Mo(CO)6 on the fully Si–OH terminated 4H-SiC(0001) surface, molecularly adsorbed at 1.02 per nm² by r2SCAN+rVV10 (remark: an idealized termination) -> minimum nonbonded O(ads)···H(surf) distance 2.38 Å
atomic O adsorbed on diamond(111), with one H on each top C atom, surface coverage 1.14 /nm² by r2SCAN+rVV10 (remark: the gap nearly closes, so it's sensitive to the cell and method; at best metastable, as a reacted form is lower in r2SCAN+rVV10) -> minimum nonbonded O(ads)···H(surf) distance 2.06 Å
Mo(CO)6 on AlN(0001) terminated by a 3:1 mix of NH2 and NH3 on the top Al atoms, molecularly adsorbed at 1.00 per nm² by r2SCAN+rVV10 (remark: the slab has an unscreened polarization field) -> minimum nonbonded O(ads)···H(surf) distance 2.58 Å